Computed values

compound & symmetry & case & functional & remark & result \\
\hline
MgO & Fm-3m & Na on Mg's site next to a vacancy of Mg, charge +1, spin 2, about C2v symmetry, nucleus: O with 6 Mg at 2.07 to 2.14 Å, 5.01 Å from the atom with the most spin, mean of 4 alike & HSE06 & - & isotropic ¹⁷O hyperfine coupling a -0.55 MHz; axial ¹⁷O hyperfine coupling b (A∥ = a + 2b) -1.40 MHz; quadrupole coupling eQVzz/h of ¹⁷O -0.73 MHz; field-gradient asymmetry η 0.56; net spin on the atom (in its Voronoi cell) 0.030 electrons; net s spin on the atom (in its PAW sphere) 0.001 electrons \\
alpha-Al$_2$O$_3$ & No. 167 & Hf$_\text{Al}$-Mg$_\text{Al}$, charge +1, spin 1/2, about C1 symmetry, nucleus: O with 3 Al at 1.86 to 1.95 Å and 1 Mg at 2.10 Å, 2.71 Å from the atom with the most spin & HSE06 & - & isotropic ¹⁷O hyperfine coupling a -2.88 MHz; axial ¹⁷O hyperfine coupling b (A∥ = a + 2b) -4.00 MHz; quadrupole coupling eQVzz/h of ¹⁷O 2.95 MHz; field-gradient asymmetry η 0.18; net spin on the atom (in its Voronoi cell) 0.021 electrons; net s spin on the atom (in its PAW sphere) 0.001 electrons \\
monoclinic HfO2 & - & Tc on Hf's site, charge +2, spin 1/2, about C1 symmetry, nucleus: O with 1 Tc at 1.82 Å and 2 Hf at 2.24 to 2.25 Å, 1.82 Å from the atom with the most spin & PBEsol on HSE06 geometries & - & isotropic ¹⁷O hyperfine coupling a 1.31 MHz; axial ¹⁷O hyperfine coupling b (A∥ = a + 2b) -10.6 MHz; quadrupole coupling eQVzz/h of ¹⁷O 4.44 MHz; net spin on the atom (in its Voronoi cell) 0.048 electrons \\
HfZrO$_4$ & No. 7 & La$_\text{Zr}$-Y$_\text{Zr}$, polar orthorhombic phase, Hf and Zr in alternate (001) planes, charge -1, spin 1/2, about C1 symmetry, nucleus: O with 1 O at 2.12 Å, 2 Hf at 2.18 to 2.26 Å, 1 Zr at 2.21 Å and 1 Y at 2.38 Å, 2.12 Å from the atom with the most spin & PBEsol on HSE06 geometries & this charge is never the stable one & isotropic ¹⁷O hyperfine coupling a -49.2 MHz; axial ¹⁷O hyperfine coupling b (A∥ = a + 2b) -54.6 MHz; quadrupole coupling eQVzz/h of ¹⁷O -5.39 MHz; net spin on the atom (in its Voronoi cell) 0.347 electrons \\